formula; space group; theory; result
Hg3BeS4; I-42m, no. 121; AMSET (on r2SCAN's bands); "mobility of electrons in the photodiode 226.0 cm²/(V s); mobility of holes in the photodiode 13.3 cm²/(V s)"
NdAgO2; R-3m, no. 166; r²SCAN; "shear modulus 25 GPa; Young's modulus 70 GPa"
W2Si; I4/mcm, no. 140; r²SCAN; volume 14.4 Å³ per atom
Hg3Cl2; Fdd2, no. 43; r2SCAN+D4; volume 29.0 Å³ per atom